Simulation summary

Within DFT-r2SCAN, a Zn atom (bonded to 4 O at 1.92 to 2.02 Å) in amorphous InGaZnO4 (defect-free, quenched sample 4) (remark: such values missed their lab check; a learned potential made the glass) is found to have a ⁶⁷Zn quadrupolar coupling constant C_Q of 18.5 MHz and an asymmetry parameter η of the electric field gradient tensor of 0.34.